single N_Al defect 2.9 Å beneath the Al-terminated NiAl(100) surface, nitrogen relaxes away from the ideal site
functional: RPBE on rescaled rev-vdW-DF2 geometries
remark: the same calculation in rev-vdW-DF2 missed its lab check on pure metals; the clean slab may be magnetic; run without spin, though it may be magnetic; a host atom moved far off its site; metastable, as a structure with a displaced host atom lies lower
E<sub>subst</sub> for N replacing Al, with μ(N) = E(NH<sub>3</sub>, gas) − (3/2)E(H<sub>2</sub>, gas) and μ(Al) = E(solid Al) per atom: 3.45 eV

As in place of one Al atom in the top plane of the Al-terminated θ-CuAl2(001) surface
functional: rev-vdW-DF2
remark: this method missed its lab check on pure metals
E<sub>subst</sub> for As replacing Al, with μ(As) = E(AsH<sub>3</sub>, gas) − (3/2)E(H<sub>2</sub>, gas) and μ(Al) = E(solid Al) per atom: -1.04 eV
segregation energy relative to the equivalent site 4.7 Å below the surface (negative if this site is favored): -0.74 eV

Si in place of one Rh atom 3.7 Å below the Rh(100) surface
functional: BEEF-vdW on rescaled rev-vdW-DF2 geometries
remark: the same calculation in rev-vdW-DF2 missed its lab check on pure metals
ΔE<sub>sub</sub> (Si from Si(s), Rh to Rh(s)): -1.10 eV

single Ta_Si defect 3.1 Å beneath the Si-terminated PtSi(011) surface, shortest axis b, longest axis c
functional: RPBE on rescaled rev-vdW-DF2 geometries
remark: the same calculation in rev-vdW-DF2 missed its lab check on pure metals
ΔE<sub>sub</sub> (Ta from Ta(s), Si to Si(s)): 1.44 eV
segregation energy relative to the equivalent site 5.1 Å below the surface (negative if this site is favored): -0.34 eV

I in place of one Si atom 5.1 Å below the Si-terminated C49-TiSi2(021) surface, axes a < c < b
functional: r²SCAN+rVV10 on rescaled rev-vdW-DF2 geometries
remark: the same calculation in rev-vdW-DF2 missed its lab check on pure metals; the real surface would probably be partly covered by its own adatoms
I-for-Si substitutional energy with μ(I) = E(HI, gas) − ½E(H<sub>2</sub>, gas) and μ(Si) = E(solid Si) per atom: 3.37 eV

one molybdenum atom incorporated on the titanium sublattice of Al<sub>3</sub>Ti at 1.3 Å below the aluminum-terminated (110) face
functional: r²SCAN+rVV10 on rescaled rev-vdW-DF2 geometries
remark: the same calculation in rev-vdW-DF2 missed its lab check on pure metals
ΔE<sub>sub</sub> (Mo from Mo(s), Ti to Ti(s)): 0.05 eV
segregation energy relative to the equivalent site 4.0 Å below the surface (negative if this site is favored): -0.05 eV

Ta in place of one Si atom 2.5 Å below the Si-terminated tetragonal MoSi2(112) surface
functional: rev-vdW-DF2
remark: this method missed its lab check on pure metals
ΔE<sub>sub</sub> (Ta from Ta(s), Si to Si(s)): 1.22 eV
segregation energy relative to the equivalent site 4.4 Å below the surface (negative if this site is favored): -0.35 eV

W in place of one Si atom 2.5 Å below the Ni/Si-terminated NiSi(111) surface, axes b < a < c
functional: rev-vdW-DF2
remark: this method missed its lab check on pure metals; a whole plane shifted sideways, so it may depend on the slab's size
ΔE<sub>sub</sub> (W from W(s), Si to Si(s)): 2.56 eV
segregation energy relative to the equivalent site 4.9 Å below the surface (negative if this site is favored): -0.42 eV

one zinc atom incorporated on the tantalum sublattice of TaSi<sub>2</sub> at 0.8 Å below the silicon-terminated (10-12) face, zinc relaxes away from the ideal site
functional: RPBE on rescaled rev-vdW-DF2 geometries
remark: the same calculation in rev-vdW-DF2 missed its lab check on pure metals
ΔE<sub>sub</sub> (Zn from Zn(s), Ta to Ta(s)): 1.59 eV
segregation energy relative to the equivalent site 4.2 Å below the surface (negative if this site is favored): -2.01 eV

Ru substituting for Zr in amorphous ZrB<sub>2</sub>, averaged over sites
functional: PBEsol on r²SCAN geometries
remark: not checked against measurements; a learned potential made the glass
substitution energy with bulk Ru and bulk Zr as reference states: 1.54 eV

Cu_Rh substitutional defect 0.8 Å beneath the Si-terminated MnP-type RhSi(011) surface, shortest axis b, longest axis c
functional: rev-vdW-DF2
remark: this method missed its lab check on pure metals
ΔE<sub>sub</sub> (Cu from Cu(s), Rh to Rh(s)): 1.15 eV
segregation energy relative to the equivalent site 3.3 Å below the surface (negative if this site is favored): -0.31 eV

single Nb-for-Al substitution in the terminating Al plane of RuAl(100)
functional: RPBE on rescaled rev-vdW-DF2 geometries
remark: the same calculation in rev-vdW-DF2 missed its lab check on pure metals; run without spin, though it may be magnetic
ΔE<sub>sub</sub> (Nb from Nb(s), Al to Al(s)): 0.86 eV
segregation energy relative to the equivalent site 5.8 Å below the surface (negative if this site is favored): 1.06 eV

substitutional B atom in the top layer of Ru(10-10)
functional: r²SCAN+rVV10 on rescaled rev-vdW-DF2 geometries
remark: the same calculation in rev-vdW-DF2 missed its lab check on pure metals
E<sub>subst</sub> for B replacing Ru, with μ(B) = E(BH<sub>3</sub>, gas) − (3/2)E(H<sub>2</sub>, gas) and μ(Ru) = E(solid Ru) per atom: -1.31 eV
segregation energy relative to the equivalent site 4.6 Å below the surface (negative if this site is favored): -2.36 eV

Pt_Cu in Cu(110) (site depth 2.5 Å)
functional: rev-vdW-DF2
remark: this method missed its lab check on pure metals; run without spin, though it may be magnetic
ΔE<sub>sub</sub> (Pt from Pt(s), Cu to Cu(s)): -0.40 eV
segregation energy relative to the equivalent site 3.7 Å below the surface (negative if this site is favored): 0.18 eV

As_Co in CoSi(100) (Co/Si-terminated, site depth 4.3 Å)
functional: RPBE on rescaled rev-vdW-DF2 geometries
remark: the same calculation in rev-vdW-DF2 missed its lab check on pure metals; the clean slab may be magnetic
energy to replace one cobalt atom with arsenic, referred to gaseous AsH<sub>3</sub> less 3/2 H<sub>2</sub> and to ferromagnetic solid cobalt: 3.96 eV

substitutional Cl atom in the top layer of Mo(110), chlorine relaxes away from the ideal site
functional: r²SCAN+rVV10 on rescaled rev-vdW-DF2 geometries
remark: the same calculation in rev-vdW-DF2 missed its lab check on pure metals
Cl-for-Mo substitutional energy with μ(Cl) = E(HCl, gas) − ½E(H<sub>2</sub>, gas) and μ(Mo) = E(solid Mo) per atom: -1.07 eV
segregation energy relative to the equivalent site 4.4 Å below the surface (negative if this site is favored): -5.06 eV

one tin atom incorporated on the tantalum sublattice of Al<sub>3</sub>Ta at 4.0 Å below the aluminum-terminated (110) face, tin relaxes away from the ideal site
functional: BEEF-vdW on rescaled rev-vdW-DF2 geometries
remark: the same calculation in rev-vdW-DF2 missed its lab check on pure metals
ΔE<sub>sub</sub> for host + α-Sn(s) → Sn-substituted host + Ta(s): 2.92 eV

Ag_Pd in Pd(100) (site depth 1.9 Å)
functional: RPBE on rescaled rev-vdW-DF2 geometries
remark: the same calculation in rev-vdW-DF2 missed its lab check on pure metals
ΔE<sub>sub</sub> (Ag from Ag(s), Pd to Pd(s)): -0.04 eV
segregation energy relative to the equivalent site 3.9 Å below the surface (negative if this site is favored): -0.03 eV

C in place of one N atom 2.1 Å below the TiN(100) surface
functional: rev-vdW-DF2
remark: this method missed its lab check on pure metals
substitution energy (C taken from gaseous CH4 minus 2 H2, N returned to gaseous NH3 minus 3/2 H2): 1.78 eV
segregation energy relative to the equivalent site 4.3 Å below the surface (negative if this site is favored): -0.12 eV

substitutional I atom in the top layer of Ti(0001), iodine relaxes away from the ideal site
functional: r²SCAN+rVV10 on rescaled rev-vdW-DF2 geometries
remark: the same calculation in rev-vdW-DF2 missed its lab check on pure metals; magnetic, but relaxed without spin; metastable, as a structure with a displaced host atom lies lower
I-for-Ti substitutional energy with μ(I) = E(HI, gas) − ½E(H<sub>2</sub>, gas) and μ(Ti) = E(solid Ti) per atom: -2.45 eV

Ni in place of one Al atom in the top plane of the Al/Sc-terminated Al3Sc(111) surface, Ni relaxes off the site
functional: RPBE on rescaled rev-vdW-DF2 geometries
remark: the same calculation in rev-vdW-DF2 missed its lab check on pure metals
substitution energy relative to bulk Al and ferromagnetic bulk Ni: 0.24 eV
segregation energy relative to the equivalent site 4.9 Å below the surface (negative if this site is favored): 0.27 eV

Re substituting for Ta in amorphous Ta<sub>2</sub>N, averaged over sites
functional: DFT-r2SCAN
remark: not checked against measurements; a learned potential made the glass
substitution energy with bulk Re and bulk Ta as reference states: 1.36 eV

As in place of one W atom 2.2 Å below the W(110) surface
functional: r²SCAN+rVV10 on rescaled rev-vdW-DF2 geometries
remark: the same calculation in rev-vdW-DF2 missed its lab check on pure metals
E<sub>subst</sub> for As replacing W, with μ(As) = E(AsH<sub>3</sub>, gas) − (3/2)E(H<sub>2</sub>, gas) and μ(W) = E(solid W) per atom: 1.38 eV
segregation energy relative to the equivalent site 4.4 Å below the surface (negative if this site is favored): 0.20 eV

Cu-substituted tetragonal WSi<sub>2</sub>(112) (Si-terminated, one Si → Cu, site depth 4.4 Å)
functional: RPBE on rescaled rev-vdW-DF2 geometries
remark: the same calculation in rev-vdW-DF2 missed its lab check on pure metals
ΔE<sub>sub</sub> (Cu from Cu(s), Si to Si(s)): 1.55 eV

P_Al in the surface plane of γ-TiAl(110) (Al termination), (hkl) based on the 4-atom cell
functional: BEEF-vdW on rescaled rev-vdW-DF2 geometries
remark: the same calculation in rev-vdW-DF2 missed its lab check on pure metals
E<sub>subst</sub> for P replacing Al, with μ(P) = E(PH<sub>3</sub>, gas) − (3/2)E(H<sub>2</sub>, gas) and μ(Al) = E(solid Al) per atom: -1.37 eV
segregation energy relative to the equivalent site 5.5 Å below the surface (negative if this site is favored): -0.86 eV

single Ge_Si defect 4.1 Å beneath the Si-terminated NbSi<sub>2</sub>(10-12) surface
functional: rev-vdW-DF2
remark: this method missed its lab check on pure metals
ΔE<sub>sub</sub> (Ge from Ge(s), Si to Si(s)): 0.39 eV

one carbon atom incorporated on the molybdenum sublattice of Mo<sub>3</sub>Si at 2.4 Å below the silicon-terminated (110) face
functional: r²SCAN+rVV10 on rescaled rev-vdW-DF2 geometries
remark: the same calculation in rev-vdW-DF2 missed its lab check on pure metals; a host atom moved far off its site
E<sub>sub</sub> (C from CH<sub>4</sub>(g) − 2 H<sub>2</sub>(g), Mo to Mo(s)): 4.37 eV
segregation energy relative to the equivalent site 4.1 Å below the surface (negative if this site is favored): -0.16 eV

single Mg_Si defect 1.5 Å beneath the Si-terminated IrSi(011) surface, shortest axis b, longest axis c
functional: BEEF-vdW on rescaled rev-vdW-DF2 geometries
remark: the same calculation in rev-vdW-DF2 missed its lab check on pure metals
ΔE<sub>sub</sub> (Mg from Mg(s), Si to Si(s)): 1.65 eV

substitutional Pt at the Ru site 0.2 Å below the Ru/Si-terminated (110) surface of CsCl-type RuSi
functional: r²SCAN+rVV10 on rescaled rev-vdW-DF2 geometries
remark: the same calculation in rev-vdW-DF2 missed its lab check on pure metals
ΔE<sub>sub</sub> (Pt from Pt(s), Ru to Ru(s)): -0.21 eV
segregation energy relative to the equivalent site 4.2 Å below the surface (negative if this site is favored): -1.12 eV

Hf_Co defect 0.2 Å beneath the Al/Co-terminated (110) surface of CoAl
functional: BEEF-vdW on rescaled rev-vdW-DF2 geometries
remark: the same calculation in rev-vdW-DF2 missed its lab check on pure metals
Hf-for-Co substitutional energy E<sub>subst</sub> (reference states: pure solid Hf, pure ferromagnetic solid Co): 0.86 eV
segregation energy relative to the equivalent site 4.1 Å below the surface (negative if this site is favored): -1.74 eV

B in place of one Ta atom 3.7 Å below the N-terminated ε-TaN(10-11) surface, B relaxes off the site
functional: BEEF-vdW on rescaled rev-vdW-DF2 geometries
remark: the same calculation in rev-vdW-DF2 missed its lab check on pure metals
E<sub>subst</sub> for B replacing Ta, with μ(B) = E(BH<sub>3</sub>, gas) − (3/2)E(H<sub>2</sub>, gas) and μ(Ta) = E(solid Ta) per atom: 3.37 eV

Hf in place of one Al atom in the top plane of the Al/Ir-terminated IrAl(110) surface
functional: BEEF-vdW on rescaled rev-vdW-DF2 geometries
remark: the same calculation in rev-vdW-DF2 missed its lab check on pure metals
ΔE<sub>sub</sub> (Hf from Hf(s), Al to Al(s)): -0.33 eV
segregation energy relative to the equivalent site 4.4 Å below the surface (negative if this site is favored): -0.65 eV